Simulation summary

Compound & Space group & Method & Remark & Alloy formation enthalpy from the P3m1 parent compounds MgLaCuP2 and MgLaCuAs2 [meV per atom] \\
\hline
MgLaCuAsP & Cm & PBE0 & doubtful: it includes the strain energy of another functional's geometry & 4.996 \\